Simulation summary

- intermetallic La3Ni2Cu3 (space group P-62m), double counting: fixed, bands: r2scan, kelvin: 600: r2SCAN+DMFT at 600 K with a fixed double counting, paramagnetic DMFT-calculated electronic gap of the paramagnet 0.0 eV, DFT+DMFT mass enhancement factor 1.05, largest long-lived local moment of the paramagnet along a single axis from dynamical mean-field theory 0.03 μ_B, largest single-axis instantaneous local moment from dynamical mean-field theory 0.95 μ_B
- lanthanum iron indium sulfide La3FeInS7 (space group P6_3), double counting: following, kelvin: 600: PBEsol+DMFT at 600 K, paramagnetic DMFT-calculated electronic gap of the paramagnet 1.3 eV, largest long-lived local moment of the paramagnet along a single axis from dynamical mean-field theory 3.80 μ_B, largest single-axis instantaneous local moment from dynamical mean-field theory 3.80 μ_B
- inverse Heusler Fe2CoSi (space group F-43m): PBEsol+DMFT at 600 K with a fixed double counting, paramagnetic DMFT-calculated electronic gap of the paramagnet 0.0 eV, largest single-axis instantaneous local moment from dynamical mean-field theory 2.67 μ_B, DMFT persistent local moment 2.43 μ_B
- intermetallic Fe4Ni3 (space group I4/mmm): PBEsol+DMFT at 600 K with a fixed double counting, paramagnetic DMFT-calculated electronic gap of the paramagnet 0.0 eV, largest single-axis instantaneous local moment from dynamical mean-field theory 2.56 μ_B, largest long-lived local moment of the paramagnet along a single axis from dynamical mean-field theory 2.19 μ_B
- manganese iron germanide MnFeGe2 (space group P2_1), double counting: fixed, bands: r2scan, kelvin: 600: r2SCAN+DMFT at 600 K with a fixed double counting, paramagnetic DMFT-calculated electronic gap of the paramagnet 0.0 eV, DMFT persistent local moment 1.64 μ_B, largest single-axis instantaneous local moment from dynamical mean-field theory 2.48 μ_B
- intermetallic Mn2Ga3 (space group I4/mmm): PBEsol+DMFT at 600 K with a fixed double counting, paramagnetic DMFT-calculated electronic gap of the paramagnet 0.0 eV, largest single-axis instantaneous local moment from dynamical mean-field theory 3.22 μ_B, largest long-lived local moment of the paramagnet along a single axis from dynamical mean-field theory 2.92 μ_B
- quadruple perovskite Fe4Cu3NdO12, double counting: fixed, kelvin: 600: PBEsol+DMFT at 600 K with a fixed double counting, paramagnetic (remark: 4f levels left out; 4f moments left out) DMFT-calculated electronic gap of the paramagnet 0.0 eV, largest long-lived local moment of the paramagnet along a single axis from dynamical mean-field theory 3.30 μ_B, largest single-axis instantaneous local moment from dynamical mean-field theory 3.51 μ_B
- zirconium niobium carbide ZrNb2C3 (space group Immm): r2SCAN+DMFT at 600 K with a fixed double counting, paramagnetic DMFT-calculated electronic gap of the paramagnet 0.0 eV, DFT+DMFT mass enhancement factor 1.04, instantaneous local moment (DFT+DMFT) 1.642 μ_B
- intermetallic Mg6Fe23 (space group Fm-3m): r2SCAN+DMFT at 600 K with a fixed double counting, paramagnetic DMFT-calculated electronic gap of the paramagnet 0.0 eV, largest single-axis instantaneous local moment from dynamical mean-field theory 2.25 μ_B, largest long-lived local moment of the paramagnet along a single axis from dynamical mean-field theory 1.63 μ_B
- Ti2AsTe2 (space group R-3m): PBEsol+DMFT at 600 K with a fixed double counting, paramagnetic DMFT-calculated electronic gap of the paramagnet 0.0 eV, DFT+DMFT mass enhancement factor 1.18, electronic specific heat coefficient γ per formula unit from dynamical mean-field theory 7.1 mJ/(mol K²), instantaneous local moment (DFT+DMFT) 1.594 μ_B, DMFT persistent local moment 0.12 μ_B
- intermetallic FeGaSn (space group Fddd), u: 6.6, j: 0.4, double counting: fixed, bands: r2scan, kelvin: 600: r2SCAN+DMFT at 600 K with U = 6.6 eV, J = 0.4 eV and a fixed double counting, paramagnetic DMFT-calculated electronic gap of the paramagnet 0.0 eV, largest long-lived local moment of the paramagnet along a single axis from dynamical mean-field theory 0.69 μ_B, largest single-axis instantaneous local moment from dynamical mean-field theory 1.72 μ_B
- inverse Heusler GaCoFe2: PBEsol+DMFT at 600 K with a fixed double counting, paramagnetic DMFT-calculated electronic gap of the paramagnet 0.0 eV, largest single-axis instantaneous local moment from dynamical mean-field theory 2.69 μ_B, DMFT persistent local moment 2.43 μ_B